Calculated properties

RhPt5Zn6 (space group P2/m), neutral Pt vacancy (next to 4 Pt and 8 Zn), 24-atom cell, from the pure elements / LDA (remark: doubtful: it includes the strain energy of another functional's geometry) / defect formation energy: 1.66 eV
α-arsenic telluride, Ga_As (6-fold site), 1 in 12 / CAM-B3LYP / calculated widest gap near the Fermi level: 2.933 eV / calculated gap between filled and empty levels: 2.933 eV; vs observed: undoped As2Te3 (monoclinic, C2/m): band gap = 1.0 eV (0 K)
Mn2Ni3Ge (space group R-3m) / HSE06 / density of states within about 0.4 eV of the Fermi level: 0.310 states/eV per atom / spin polarisation near the Fermi level: -27.08 % / largest spin moment on one atom: 4.331 μB
PdCuZnAl (space group P4mm, no. 99), In_Zn, 1 in 8 / r²SCAN+SOC / density of states within about 0.4 eV of the Fermi level: 0.266 states/eV per atom
Ni3AuSb8 (space group R-3, no. 148) / PET-OMat-S (machine-learned potential) / shear modulus (Hill average): 43.89 GPa / Young's modulus (Hill average): 112.2 GPa / elastic constant C11: 137.1 GPa / elastic constant C12: 51.22 GPa / elastic constant C13: 62.05 GPa / elastic constant C33: 135.7 GPa
ramsdellite TiO2 (space group Pnma) / DD-PBE0 / calculated widest gap near the Fermi level: 4.179 eV / calculated gap between filled and empty levels: 4.179 eV; vs observed: TiO2 (anatase, I41/amd): band gap = 3.2 eV (bulk value)
BaGaAl (space group P3m1, no. 156) / PBEsol / density of states within about 0.4 eV of the Fermi level: 0.700 states/eV per atom
Ti4Mn2FePd (space group I-4m2, no. 119) / PBEsol / density of states within about 0.4 eV of the Fermi level: 0.620 states/eV per atom / energy of mixing from Ti4Mn3Pd and Ti4Fe3Pd in the P4/mmm structure: -22.25 meV/atom
Ba2As (space group Pnma), Si substituting for As, 1 in 8 / r2SCAN / substitution energy: 1.78 eV
Rb2TlInO4 (space group P2/m, no. 10), V_Rb⁰ (site 2 of 2), 32-atom cell, from the pure elements / r2SCAN / defect formation energy: 3.13 eV
La2ZrRh4Sb3 (space group P-4m2, no. 115), V_La⁰, 30-atom cell, from the pure elements / HSE06 (remark: doubtful: it includes the strain energy of another functional's geometry) / defect formation energy: 4.19 eV
Pt3TaTeSe7 (space group Pm), sheet, 1 layer / HSE06+D3(BJ) / density of states within about 0.2 eV of the Fermi level: 0.260 states/eV per atom